1. polar dissociation of an isolated NH2Br molecule to NH2⁺ and Br⁻ by electron impact: PBE0-D3(BJ)//ωB97X-D3(BJ) (remark: not checked against measurements) thermodynamic threshold energy at 0 K 9.97 eV
2. isolated Co⁰–Ba⁰ atom pair, lowest-energy state found, with respect to the isolated atoms: scalar-relativistic CCSD(T) (remark: not checked against measurements) interatomic potential at 0.45 Å 3052.4 eV, interatomic potential at 0.5 Å 2174.1 eV, interatomic potential at 0.6 Å 1181.7 eV, interatomic potential at 0.7 Å 693.0 eV, interatomic potential at 0.8 Å 413.8 eV, interatomic potential at 0.9 Å 246.0 eV
3. gas-phase reaction Ti(NHMe)(OMe)3 → TiH(OMe)3 + HN=CH2: transition-state theory on r2SCAN-D4//PBE0-D3(BJ) (remark: not checked against measurements; the saddle lies below the separated products) log10 of the high-pressure-limit rate constant in s⁻¹ at 200 °C -9.2, log10 of the high-pressure-limit rate constant in s⁻¹ at 300 °C -5.4, log10 of the high-pressure-limit rate constant in s⁻¹ at 400 °C -2.7
4. periclase (magnesium oxide), arsenic in an interstitial position, q = +3: DFT (r2SCAN) on-site IFC of As (softest axis) 30.1 eV/Å², As self-force constant in the principal direction of intermediate stiffness 30.1 eV/Å², largest eigenvalue of the on-site force-constant matrix of As 42.5 eV/Å²
5. SnO2 (P42/mnm) with a substitutional bromine concentration of 1.7×10²¹ cm⁻³ (3.12% of the oxygen positions), periodic array of neutral dopants, at the undoped r2SCAN lattice, site symmetry m, no spin-orbit coupling: DFT (r2SCAN) (remark: not checked against measurements; another form is close in energy, and other methods may prefer it) EF − EC (undoped host with the same number of electrons in jellium) 1.587 eV
6. SiOCH model surface of methylated a-SiO2 (2.8 Si-CH3/nm², 1.4 OH/nm²), dimethylbis(methylcyclopentadienyl)hafnium adsorbed, 1.45 nm² periodic slab model: r2SCAN+rVV10 (remark: not checked against measurements; one patch of a glass that a learned potential made; the slab may have a lower form) adsorption energy for molecular (undissociated) adsorption, negative if favorable -0.81 eV
7. amorphous In-Ga-Zn oxide (In:Ga:Zn = 4:2:3), In atom (bonded to 4 O and 1 H; to 5 O without the defect; 2.00 Å from the defect) at an O vacancy holding one H (charge +1; as H on metal; the missing O was bonded to 1 In, 1 Ga and 1 Zn; nearest metals Ga at 1.8 Å, In at 2.1 Å, Zn at 2.4 Å, In at 3.2 Å and Zn at 3.3 Å): HSE06 on r2SCAN geometries (remark: such values missed their lab check, which had only other elements; a learned potential made the glass) C_Q (e²qQ/h) of ¹¹⁵In 129 MHz
8. SiH4 on the fully Si–Cl terminated Si(111) surface, molecular adsorption, coverage 0.87 nm⁻²: RPA+rSE@PBEsol//r2SCAN+rVV10 (remark: not checked against measurements) adsorption energy (negative if bound) -0.14 eV